HSE06+D3(BJ)//r2SCAN+rVV10 gives Fe6 cluster adsorbed on clean GaAs(110) (lowest form found, unreacted with the surface) (remark: the same calculation in r2SCAN+rVV10 missed its lab check; includes a change of depth between the clusters; a larger cell may hold a lower, longer shape; rests on an intact structure that is metastable against reacting with the surface) a reaction energy for dissociation into adsorbed fragments of 4 and 2 atoms of 0.94 eV.